First-principles data

PBEsol predicts that Pt8Cu (I4/mmm) has a minimum optical phonon frequency ω_min at the Γ point (imaginary modes negative) of 97.38 cm^-1. HSE06 predicts that Sn2S3 (C2/m) has an average DOS within approximately ±0.4 eV of the Fermi level of 0.334 states/eV per atom.